With r²SCAN, we obtain for a (10-1)-oriented triclinic CuGaGeSiAs2P2 surface (P1, #1) (remark: may be polar) a surface energy σ of 1.02 J/m².

With rev-vdW-DF2, we obtain for orthorhombic lead chloride iodide (Pnma, #62) a magnetic moment per atom of 0.00 Bohr magnetons per atom.

Calculations on tetragonal MnFeNi6 (P4/mmm, #123) with r2SCAN, from the Fermi surface yield an average plasma frequency of 5.97 eV.

With r²SCAN, we obtain for orthorhombic cadmium thioaluminate (Imma, #74) a shear modulus of elasticity of 10 GPa and a Young's modulus of 29 GPa.

With r2SCAN0, we obtain for Ba2Si5O12 (P213) a low-frequency dielectric constant of 12.1.

Calculations on orthorhombic TlCuHfS3 (Pnma, #62) with r²SCAN yield a volume per atom of 22.3 Å³/atom.

Calculations on MgMnO2 (R-3m) (temperature: 300, grain: 20) with Boltzmann equation in r2SCAN+U (remark: without scattering by spins) yield an average lattice thermal conductivity at 300 K from the Boltzmann transport equation with r2SCAN+U of 12.78 W m-1 K-1, a lowest directional κL at 300 K (r2SCAN+U, phonon BTE) of 11.68 W m-1 K-1, a ratio of κph along the most conductive direction to that along the least conductive (300 K, Boltzmann equation, r²SCAN+U) of 1.14 and a mean phonon thermal conductivity κph at 300 K and 20 nm grain size calculated using r2SCAN with a Hubbard U correction of 6.1 W m-1 K-1.

Calculations on rhombohedral Zn2Pt3O8 (R3m, #160) with r²SCAN yield a magnetic moment per atom of 0.00 Bohr magnetons per atom.

Calculations on orthorhombic ordered InAs0.25P0.75 (Pmn2_1, #31) with HSE06 yield a calculated band gap Eg of 1.22 eV.

Calculations on ZnBe2Te3 (Cc) with r²SCAN yield a bulk modulus B of 56 GPa.

Calculations on monoclinic Cs3MoO4 (P2_1/m, #11) with r2SCAN+U yield an E_f of -1.95 eV/atom.

With r²SCAN, we obtain for hexagonal ZnAl (P6_3/mmc, #194) an imaginary part of the interband dielectric function averaged over 800–2500 nm of 142.0, an average C_abs/V of a small sphere in water (λ = 700–1350 nm) of 0.9 μm² per μm³ and an average C_abs/V of a small sphere in water (λ = 400–700 nm) of 3.3 μm² per μm³.

Calculations on PaOs2 (P63/mmc) with r²SCAN yield a majority-minus-minority spin polarisation of the current of 0.00 %, a ħω_p (minimum over directions) of 2.91 eV, a maximum plasma frequency over all directions of 4.04 eV, a ρλ product of 15.8 10⁻¹⁶ Ω m², a minimum ρλ over the transport axes of 13.1 10⁻¹⁶ Ω m² and a ρλ along the worst axis of 17.6 10⁻¹⁶ Ω m².

Calculations on Mg11NiO12 (P4/mmm) with r2SCAN+U yield a density ρ of 3.86 g/cm³ and an energy relative to competing phases of 0 meV per atom.

Calculations on trigonal Ni2Zr3S6 (P31m, #157) with HSE06 yield a calculated smallest direct gap of 1.39 eV.

Calculations on orthorhombic CsRbMgCd2Te4 (Pbam, #55) with r2SCAN+rVV10 yield a magnetic moment per atom of 0.00 Bohr magnetons per atom.

Calculations on orthorhombic Ca3MgPd3 (Cmcm, #63) with PBEsol yield an E_f of -0.63 eV/atom.

With HSE06, we obtain for cubic Ba2AuAs (Fm-3m, #225) (temperature: 300) a κL along c at 300 K (HSE06, phonon BTE) of 0.92 W m-1 K-1.

With r2SCAN+rVV10, we obtain for Li2SrSiTe4 (P3121) a volume per atom of 31.1 Å³/atom.

Calculations on monoclinic SrSnO2 (C2/c, #15) with r²SCAN yield a volume per atom of 17.1 Å³/atom.

With r2SCAN+rVV10, we obtain for rhombohedral ZnAlSbTe (R3m, #160) a density ρ of 4.94 g/cm³ and a cohesive energy of 3.06 eV/atom.

Calculations on monoclinic MgAlF5 (C2/c, #15) with r²SCAN yield a density ρ of 3.10 g/cm³, an energy relative to competing phases of 46 meV per atom and a cohesive energy of 5.19 eV/atom.

Calculations on Mg2VO3 (Immm) with r2SCAN+U yield an E_f of -2.74 eV/atom.

Calculations on rhombohedral CdAlSbTe (R3m, #160) (temperature: 300) with Boltzmann equation in PET-MAD, on a structure that the potential relaxed and DFT didn't yield a relative coherence contribution to the lattice thermal conductivity at 300 K (BTE, machine-learned potential) of 0.63 %, a proportion of heat-carrying phonon scattering due to 4-phonon interactions at 300 K (Peierls-Boltzmann equation, machine-learning force field) of 21.2 %, a mean free path above which phonons carry half of the heat at 300 K (Boltzmann transport, machine-learned potential) of 64.7 nm, a lattice thermal conductivity along the a axis at 300 K from the Boltzmann transport equation with a machine learning interatomic potential of 9.03 W m-1 K-1, a MLIP-based phonon thermal conductivity in the b direction at 300 K from Boltzmann transport theory of 9.03 W m-1 K-1 and a phonon thermal conductivity along the c axis at 300 K from the BTE with an ML potential of 6.55 W m-1 K-1.

With r²SCAN, we obtain for Ba12Hf6Zr5TiO36 (C2/m) (remark: without LO-TO splitting) a top zone-centre optical mode of 801 cm^-1.

With r2SCANh, we obtain for tetragonal BeCN2 (I-4m2, #119) a calculated band gap Eg of 4.92 eV.

With r²SCAN, we obtain for rhombohedral Fr2Rb2Se (R-3m, #166) an E_f of -0.69 eV/atom.

Calculations on tetragonal InTaN2 (I-42d, #122) with r2SCAN+rVV10 yield a volume per atom of 18.3 Å³/atom.

With r²SCAN, we obtain for rhombohedral LaBi3Ge3Se9S3 (R3c, #161) a density ρ of 5.98 g/cm³, an energy relative to competing phases of 48 meV per atom and a cohesive energy of 3.47 eV/atom.

With r²SCAN, we obtain for orthorhombic Mg2Cu (Fddd, #70) (spin-orbit: if heavy) a line resistivity at 8 nm linewidth and 300 K (square cross-section, r2SCAN with any spin-orbit coupling correction) of 18.4 uOhm cm.

Calculations on monoclinic NdSBr (P2_1/c, #14) (temperature: 300) with Boltzmann equation in PET-OMat, on a structure that the potential relaxed and DFT didn't yield a relative coherence contribution to the lattice thermal conductivity at 300 K (BTE, machine-learned potential) of 10.00 %, a proportion of heat-carrying phonon scattering due to 4-phonon interactions at 300 K (Peierls-Boltzmann equation, machine-learning force field) of 8.0 %, a mean free path above which phonons carry half of the heat at 300 K (Boltzmann transport, machine-learned potential) of 6.5 nm, a lattice thermal conductivity along the a axis at 300 K from the Boltzmann transport equation with a machine learning interatomic potential of 1.10 W m-1 K-1, a MLIP-based phonon thermal conductivity in the b direction at 300 K from Boltzmann transport theory of 1.83 W m-1 K-1 and a phonon thermal conductivity along the c axis at 300 K from the BTE with an ML potential of 1.64 W m-1 K-1.

With r²SCAN, we obtain for AmO (Fm-3m) (remark: the magnetic order is undecided) a maximum local magnetic moment of 6.02 Bohr magnetons, a saturation magnetisation μ_0M_s of 0.00 T, an unsigned degree of spin polarisation at EF of 0.00 % and a FM stabilisation energy against the most favourable competing order of -3 meV per magnetic atom.